Simulation summary

## amorphous phase of InGaZnO4 (270 K/ps quench), O atom (bonded to 1 In, 1 Ga and 2 Zn; 2.81 Å from the defect) at an O vacancy with one H 2.3 Å away (charge -1; as H on metal; the missing O was bonded to 2 In and 2 Zn; the metals nearest to the vacant site are Zn at 1.6 Å, In at 1.8 Å, Zn at 1.9 Å, In at 2.3 Å and Ga at 3.4 Å)
LAK on r2SCAN geometries results
remark: such values missed their lab check; a learned potential made the glass; it may ionize in a larger cell; metals trap two of the electrons, and in HSE06 such forms are almost never as stable as charge +1
¹⁷O quadrupole coupling constant (C_Q): 3.55 MHz

## amorphous mixed oxide of indium, gallium and zinc in the atomic proportions 1:3:6, O atom (bonded to 2 Ga and 2 Zn; 2.62 Å from the defect) at an O vacancy holding one H (charge +1; as H on metal; the missing O was bonded to 1 Ga and 3 Zn; nearest metals Ga at 1.8 Å, Zn at 2.0 Å, Zn at 2.3 Å, Zn at 2.8 Å and Ga at 3.4 Å)
LAK on r2SCAN geometries results
remark: such values missed their lab check; a learned potential made the glass
¹⁷O quadrupole coupling constant (C_Q): -2.21 MHz

## amorphous gallium zinc oxide with an atomic Ga:Zn ratio of 5:1, O atom (bonded to 3 Ga at 1.83 to 1.92 Å) (the 2nd highest in coupling of 3 such), pristine structure from quench run 6
LAK on r2SCAN geometries results
remark: such values missed their lab check; a learned potential made the glass
¹⁷O quadrupole coupling constant (C_Q): 5.06 MHz

## amorphous In-Ga-Zn oxide (In:Ga:Zn = 5:1:6), O atom (bonded to 1 Ga and 3 Zn; to 1 Ga and 2 Zn without the defect; 2.56 Å from the defect) at an O vacancy holding one H (charge -1; as H on metal; the missing O was bonded to 1 In, 1 Ga and 2 Zn; nearest metals Ga at 1.5 Å, Zn at 1.9 Å, In at 2.0 Å, Zn at 2.7 Å and Zn at 2.8 Å)
LAK on r2SCAN geometries results
remark: such values missed their lab check; a learned potential made the glass; it may ionize in a larger cell; metals trap two of the electrons, and in HSE06 such forms are almost never as stable as charge +1
¹⁷O quadrupole coupling constant (C_Q): -1.57 MHz

## amorphous gallium zinc oxide with an atomic Ga:Zn ratio of 2:1, O atom (bonded to 2 Ga and 2 Zn at 1.89 to 2.25 Å), pristine structure from quench run 6
r2SCAN with semicore states results
remark: such values missed their lab check; a learned potential made the glass
¹⁷O quadrupole coupling constant (C_Q): 2.76 MHz

## amorphous mixed oxide of indium, gallium and zinc in the atomic proportions 2:3:1, O atom (bonded to 1 In and 2 Ga; 3.31 Å from the defect) (the lower in coupling of 2 such) at interstitial H (charge -1; as a hydroxyl; nearest metals Ga at 2.4 Å, Ga at 2.5 Å, In at 2.6 Å, Ga at 2.8 Å and In at 3.2 Å)
LAK on r2SCAN geometries results
remark: such values missed their lab check; a learned potential made the glass; the structure isn't a minimum in HSE06; metals trap two of the electrons, and in HSE06 such forms are almost never as stable as charge +1
¹⁷O quadrupole coupling constant (C_Q): 4.72 MHz

## amorphous In2O3, O atom (bonded to 4 In; 3.09 Å from the defect) at an O vacancy with one H 2.1 Å away (charge -1; as H on metal; the missing O was bonded to 3 In; the metals nearest to the vacant site are In at 1.6 Å, In at 1.8 Å, In at 2.1 Å, In at 3.6 Å and In at 3.8 Å)
DFT-r2SCAN results
remark: such values missed their lab check; a learned potential made the glass; it may ionize in a larger cell; metals trap two of the electrons, and in HSE06 such forms are almost never as stable as charge +1
¹⁷O quadrupole coupling constant (C_Q): -1.91 MHz
EFG asymmetry parameter η: 0.67

## amorphous mixed oxide of indium, gallium and zinc in the atomic proportions 1:2:1, O atom (bonded to 1 Ga and 2 Zn; 3.04 Å from the defect) at an O vacancy holding one H (charge +1; as H on metal; the missing O was bonded to 1 In and 2 Ga; nearest metals Ga at 1.7 Å, In at 2.7 Å, Ga at 2.9 Å, Ga at 3.0 Å and Zn at 3.1 Å)
HSE06 on r2SCAN geometries results
remark: such values missed their lab check; a learned potential made the glass
¹⁷O quadrupole coupling constant (C_Q): 5.18 MHz

## amorphous In-Zn oxide (In:Zn = 5:1), O atom (bonded to 4 In; 2.82 Å from the defect) at an O vacancy holding one H (charge +1; as H on metal; the missing O was bonded to 3 In; nearest metals In at 2.0 Å, In at 2.3 Å, In at 2.3 Å, Zn at 3.0 Å and In at 3.4 Å)
LAK on r2SCAN geometries results
remark: such values missed their lab check; a learned potential made the glass
¹⁷O quadrupole coupling constant (C_Q): 1.78 MHz

## amorphous indium gallium oxide with an atomic In:Ga ratio of 1:5, O atom (bonded to 3 Ga; 2.73 Å from the defect) at an O vacancy holding two H (charge 0; as two H on metals; the missing O was bonded to 3 Ga; nearest metals Ga at 2.0 Å, Ga at 2.1 Å, Ga at 2.5 Å, Ga at 3.4 Å and In at 3.5 Å)
HSE06 on r2SCAN geometries results
remark: such values missed their lab check; a learned potential made the glass
¹⁷O quadrupole coupling constant (C_Q): 5.26 MHz

## amorphous mixed oxide of indium, gallium and zinc in the atomic proportions 1:4:1, O atom (of a hydroxyl; neighbours Ga at 1.97 Å (which has 4 O), Ga at 2.04 Å (4 O), Zn at 2.09 Å (4 O); H at 1.002 Å; 1.0 Å from the defect) at interstitial H (charge -1; as a hydroxyl; nearest metals Ga at 2.3 Å, Zn at 2.6 Å, Ga at 2.6 Å, In at 2.8 Å and Zn at 2.9 Å)
LAK on r2SCAN geometries results
remark: such values missed their lab check; a learned potential made the glass; metals trap two of the electrons, and in HSE06 such forms are almost never as stable as charge +1; includes a lasting rearrangement of the glass
¹⁷O quadrupole coupling constant (C_Q): -4.63 MHz
EFG asymmetry parameter η: 0.73

## amorphous mixed oxide of indium, gallium and zinc in the atomic proportions 3:1:2, O atom (bonded to 2 In and 2 Zn; 3.64 Å from the defect) at an O vacancy holding two H (charge 0; as two H on metals; the missing O was bonded to 2 In, 1 Ga and 1 Zn; nearest metals In at 2.0 Å, In at 2.2 Å, Ga at 2.3 Å, Zn at 2.8 Å and Ga at 3.3 Å)
LAK on r2SCAN geometries results
remark: such values missed their lab check; a learned potential made the glass; includes a lasting rearrangement of the glass
¹⁷O quadrupole coupling constant (C_Q): 1.43 MHz

## amorphous mixed oxide of indium, gallium and zinc in the atomic proportions 5:1:3, O atom (bonded to 1 In, 1 Ga and 1 Zn; 3.58 Å from the defect) at an O vacancy (charge +2; the missing O was bonded to 2 In and 2 Zn; nearest metals Zn at 2.4 Å, In at 2.6 Å, Zn at 2.6 Å, In at 2.7 Å and In at 3.3 Å)
DFT-r2SCAN results
remark: such values missed their lab check; a learned potential made the glass; includes a lasting rearrangement of the glass
¹⁷O quadrupole coupling constant (C_Q): 4.15 MHz
EFG asymmetry parameter η: 0.88

## amorphous indium zinc oxide with an atomic In:Zn ratio of 2:1, O atom (bonded to 2 In and 1 Zn; 2.86 Å from the defect) at two interstitial H from a split H2 (charge 0; as one H on metal and a hydroxyl; the metals nearest to either H are Zn at 1.6 Å, Zn at 1.7 Å, In at 2.6 Å, Zn at 2.6 Å and In at 2.6 Å)
DFT-r2SCAN results
remark: such values missed their lab check; a learned potential made the glass
¹⁷O quadrupole coupling constant (C_Q): 5.18 MHz
EFG asymmetry parameter η: 0.49

## amorphous mixed oxide of indium, gallium and zinc in the atomic proportions 2:1:2, O atom (bonded to 1 In and 3 Zn; 2.76 Å from the defect) at interstitial H (charge -1; as H on metal; nearest metals In at 1.8 Å, In at 2.0 Å, Zn at 2.4 Å, Zn at 2.7 Å and In at 3.2 Å)
HSE06 on r2SCAN geometries results
remark: such values missed their lab check; a learned potential made the glass; usually not the lowest form at this charge; the sign means little, as η is near 1
¹⁷O quadrupole coupling constant (C_Q): -1.70 MHz

## amorphous gallium zinc oxide with an atomic Ga:Zn ratio of 1:1, O atom (bonded to 2 Ga and 1 Zn; 2.97 Å from the defect) at interstitial H (charge -1; as a hydroxyl; nearest metals Zn at 2.5 Å, Ga at 2.5 Å, Zn at 2.5 Å, Ga at 2.6 Å and Ga at 3.0 Å)
DFT-r2SCAN results
remark: such values missed their lab check; a learned potential made the glass; metals trap two of the electrons; includes a lasting rearrangement of the glass
¹⁷O quadrupole coupling constant (C_Q): 5.13 MHz
EFG asymmetry parameter η: 0.30

## amorphous Ga-Zn oxide (Ga:Zn = 1:5), O atom (bonded to 1 Ga and 2 Zn; 3.09 Å from the defect) at an O vacancy (charge 0; the missing O was bonded to 1 Ga and 3 Zn; nearest metals Zn at 1.4 Å, Zn at 1.8 Å, Zn at 1.9 Å, Ga at 3.0 Å and Zn at 3.4 Å)
HSE06 on r2SCAN geometries results
remark: such values missed their lab check; a learned potential made the glass; includes a lasting rearrangement of the glass
¹⁷O quadrupole coupling constant (C_Q): -4.56 MHz

## amorphous gallium zinc oxide with an atomic Ga:Zn ratio of 1:2, O atom (bonded to 4 Zn; 3.03 Å from the defect) at interstitial H (charge -1; as a hydroxyl; nearest metals Zn at 2.2 Å, Zn at 2.4 Å, Zn at 2.4 Å, Zn at 2.5 Å and Zn at 2.6 Å)
DFT-r2SCAN results
remark: such values missed their lab check; a learned potential made the glass; metals trap two of the electrons, and in HSE06 such forms are almost never as stable as charge +1; includes a lasting rearrangement of the glass; the sign means little, as η is near 1
¹⁷O quadrupole coupling constant (C_Q): 1.94 MHz
EFG asymmetry parameter η: 0.98

## amorphous indium gallium oxide with an atomic In:Ga ratio of 2:1, O atom (bonded to 1 In and 2 Ga; 3.03 Å from the defect) at an O vacancy (charge 0; the missing O was bonded to 2 In and 1 Ga; nearest metals In at 1.6 Å, Ga at 1.7 Å, In at 2.6 Å, In at 3.3 Å and In at 3.6 Å)
HSE06 on r2SCAN geometries results
remark: such values missed their lab check; a learned potential made the glass
¹⁷O quadrupole coupling constant (C_Q): 5.83 MHz

## amorphous indium gallium oxide with an atomic In:Ga ratio of 1:1, O atom (bonded to 1 In and 2 Ga at 1.86 to 2.19 Å), pristine structure from quench run 7
r2SCAN with semicore states results
remark: such values missed their lab check; a learned potential made the glass
¹⁷O quadrupole coupling constant (C_Q): 6.36 MHz

## amorphous In-Zn oxide (In:Zn = 1:2), O atom (bonded to 2 In and 2 Zn at 1.96 to 2.24 Å), defect-free, quenched sample 4
r2SCAN with semicore states results
remark: such values missed their lab check; a learned potential made the glass
¹⁷O quadrupole coupling constant (C_Q): -1.67 MHz

## amorphous indium gallium oxide with an atomic In:Ga ratio of 3:1, O atom (bonded to 4 In; 3.66 Å from the defect) at interstitial H (charge -1; as a hydroxyl; nearest metals In at 2.5 Å, In at 2.6 Å, In at 2.8 Å, In at 3.0 Å and In at 3.3 Å)
HSE06 on r2SCAN geometries results
remark: such values missed their lab check; a learned potential made the glass; it may ionize in a larger cell; metals trap two of the electrons, and in HSE06 such forms are almost never as stable as charge +1
¹⁷O quadrupole coupling constant (C_Q): 1.01 MHz

## amorphous In-Ga-Zn oxide (In:Ga:Zn = 2:1:3), O atom (bonded to 1 Ga and 3 Zn; 2.79 Å from the defect) at interstitial H (charge -1; as H on metal; nearest metals Ga at 1.6 Å, In at 2.1 Å, In at 2.9 Å, Zn at 3.4 Å and Ga at 3.7 Å)
DFT-r2SCAN results
remark: such values missed their lab check; a learned potential made the glass; usually not the lowest form at this charge; includes a lasting rearrangement of the glass
¹⁷O quadrupole coupling constant (C_Q): -2.54 MHz
EFG asymmetry parameter η: 0.73

## amorphous In-Zn oxide (In:Zn = 1:1), O atom (bonded to 2 In and 2 Zn; 3.00 Å from the defect) at an O vacancy with one H 3.6 Å away (charge -1; as H on metal; the missing O was bonded to 1 In and 3 Zn; the metals nearest to the vacant site are In at 2.0 Å, Zn at 2.1 Å, In at 2.4 Å, In at 2.6 Å and Zn at 3.1 Å)
DFT-r2SCAN results
remark: such values missed their lab check; a learned potential made the glass; it may ionize in a larger cell; metals trap two of the electrons, and in HSE06 such forms are almost never as stable as charge +1
¹⁷O quadrupole coupling constant (C_Q): 1.47 MHz
EFG asymmetry parameter η: 0.67

## amorphous mixed oxide of indium, gallium and zinc in the atomic proportions 1:1:2, O atom (bonded to 3 In and 1 Zn; 3.16 Å from the defect) at an O vacancy (charge +2; the missing O was bonded to 2 In, 1 Ga and 1 Zn; nearest metals In at 2.3 Å, Zn at 2.5 Å, Ga at 2.8 Å, In at 2.8 Å and Ga at 3.0 Å)
HSE06 on r2SCAN geometries results
remark: such values missed their lab check; a learned potential made the glass
¹⁷O quadrupole coupling constant (C_Q): -3.02 MHz

## amorphous mixed oxide of indium, gallium and zinc in the atomic proportions 3:1:1, O atom (bonded to 3 In and 1 Ga; 3.43 Å from the defect) at an O vacancy (charge +2; the missing O was bonded to 2 In and 1 Ga; nearest metals Ga at 1.7 Å, In at 2.1 Å, In at 2.3 Å, In at 3.2 Å and Ga at 3.3 Å)
LAK on r2SCAN geometries results
remark: such values missed their lab check; a learned potential made the glass
¹⁷O quadrupole coupling constant (C_Q): -2.66 MHz

## amorphous mixed oxide of indium, gallium and zinc in the atomic proportions 10:1:1, O atom (bonded to 4 In at 2.08 to 2.28 Å), pristine structure from quench run 7
LAK on r2SCAN geometries results
remark: such values missed their lab check; a learned potential made the glass
¹⁷O quadrupole coupling constant (C_Q): -1.27 MHz

## amorphous indium zinc oxide with an atomic In:Zn ratio of 1:5, O atom (bonded to 4 Zn; 3.05 Å from the defect) at an O vacancy holding one H (charge -1; as H on metal; the missing O was bonded to 1 In and 3 Zn; nearest metals Zn at 1.9 Å, Zn at 2.0 Å, Zn at 2.1 Å, In at 2.6 Å and Zn at 3.1 Å)
DFT-r2SCAN results
remark: such values missed their lab check; a learned potential made the glass; metals trap two of the electrons, and in HSE06 such forms are almost never as stable as charge +1
¹⁷O quadrupole coupling constant (C_Q): -1.81 MHz
EFG asymmetry parameter η: 0.63

## amorphous In-Zn oxide (In:Zn = 1:3), O atom (bonded to 1 In and 3 Zn at 1.92 to 2.13 Å), defect-free, quenched sample 7
r2SCAN with semicore states results
remark: such values missed their lab check; a learned potential made the glass
¹⁷O quadrupole coupling constant (C_Q): -1.95 MHz

## amorphous Ga2O3, O atom (bonded to 3 Ga; 3.58 Å from the defect) at an O vacancy (charge +2; the missing O was bonded to 3 Ga; nearest metals Ga at 2.2 Å, Ga at 2.5 Å, Ga at 2.5 Å, Ga at 3.0 Å and Ga at 3.6 Å)
HSE06 on r2SCAN geometries results
remark: such values missed their lab check; a learned potential made the glass
¹⁷O quadrupole coupling constant (C_Q): 4.66 MHz